{"compound": "HgSe", "space_group": "P4₂/mnm", "system": "indium-for-mercury substitution, 1 in 16", "method": "SCAN+rVV10", "remark": "doubtful: it includes the strain energy of another functional's geometry", "substitutional energy [eV]": -0.5}
{"compound": "BeZnSi2As4", "space_group": "I-4", "system": "In substituting for Zn, 1 in 4", "method": "DFT (r2SCAN)", "substitutional energy [eV]": 1.4}
{"compound": "Te2As2S", "system": "Sb substituting for Te (site 1 of 2) in a sheet, 1 in 12", "method": "DFT (r2SCAN)", "remark": "doubtful: it includes the strain energy of another functional's geometry", "substitutional energy [eV]": 0.7}
{"compound": "Ti2Sn", "space_group": "P63/mmc", "system": "Y substituting for Sn, 1 in 12", "method": "SOGGA11", "remark": "doubtful: it includes the strain energy of another functional's geometry", "substitutional energy [eV]": 2.8}
{"compound": "SrY₂Ag₂Al₇", "space_group": "R3̄m", "system": "cadmium-for-aluminum substitution (7-fold site), 1 in 28", "method": "DFT-PBEsol", "substitutional energy [eV]": 0.4}
{"compound": "Hf₂Si", "space_group": "I4/mcm", "system": "lutetium-for-hafnium substitution, 1 in 16", "method": "hybrid DFT (HSE06)", "substitutional energy [eV]": 0.8}
{"compound": "CaLa2Zn3", "space_group": "P4/mmm", "system": "Ag substituting for Zn (next to 4 Ca and 4 La), 1 in 12", "method": "hybrid DFT (HSE06)", "substitutional energy [eV]": -0.1}
{"compound": "TiO", "space_group": "P-62m", "system": "Lu substituting for Ti (3-fold site), 1 in 18", "method": "DFT-PBEsol", "substitutional energy [eV]": 0.3}
{"compound": "fergusonite YNbO₄", "space_group": "C2/c", "system": "lanthanum-for-niobium substitution, 1 in 4", "method": "AM05", "remark": "doubtful: it includes the strain energy of another functional's geometry", "substitutional energy [eV]": 3.6}
{"compound": "Ga₅Al₂Sb₇", "space_group": "Cm", "system": "indium-for-gallium substitution (site 5 of 5), 1 in 15", "method": "TM", "remark": "doubtful: it includes the strain energy of another functional's geometry", "substitutional energy [eV]": 0.2}
{"compound": "Pb₄Sn₃S₆Se", "space_group": "Cm", "system": "cadmium-for-lead substitution (site 1 of 4), 1 in 12", "method": "DFT-PBEsol", "substitutional energy [eV]": 0.2}
{"compound": "CaC2-type BaO₂", "system": "silicon-for-oxygen substitution, 1 in 16", "method": "TM", "remark": "doubtful: it includes the strain energy of another functional's geometry", "substitutional energy [eV]": 4.3}